DFT results

Within r²SCAN+rVV10, the clean Al(111) surface after uptake of 7.3 Br atoms/nm² (0.83 nm² slab cell) (remark: a rebuilt layer, which a real surface needn't reach) is found to have a mean Bader charge of added Br bonded to 2 Al of -0.83 e and a d_Br-Al (avg.), added Br bound to 2 Al of 2.518 Å.
Within DFT (r2SCAN), Ag at the symmetric Σ17 [001] tilt grain boundary with (530) boundary plane in bcc Mo (substitutional at a Mo site 2.6 Å from the GB plane, one solute per 0.87 nm²) (remark: this method missed its lab check) is found to have an energy change on moving the solute from a substitutional site in bulk Mo to the segregation site of -0.08 eV.
A pair made of an O vacancy and substitutional Sn on the In site (VO–SnIn) in IGZO (P2/m) (cation-ordered cell, In site with 6 O neighbours (mean In–O 2.19 Å), O site with 1 Ga + 3 In neighbours (mean 2.15 Å), total moment 0 μB at q = +3 and 1 μB at q = +2, metastable configuration at q = +2) was studied in DFT (r2SCAN) (remark: one charge is never the lowest (negative U); the pair isn't bound at some charges; one vibration describes it poorly; from an extrapolated curve; such values missed their lab check), where its S (q = +2, from the q = +3 geometry) equals 38.
Within PBE0-D3(BJ) on r²SCAN+rVV10 geometries, one HCl molecule in densified amorphous SiO2 (at one cell's bottleneck, in a ring of 10 Si and 10 O atoms, centred 2.08 Å from the nearest atom of the undisturbed glass, closest contact H to O 1.97 Å) (remark: not checked against measurements; the glass is a bond-switching model; for the intact gas, which may also react with the glass) is found to have an E_TS − E_gas for permeation (TS: highest point of the easiest path through the glass, gas: free-gas reference state) of 1.65 eV and an E_a for diffusion (highest transition state on the easiest route through the glass vs. the most stable site) of 2.04 eV.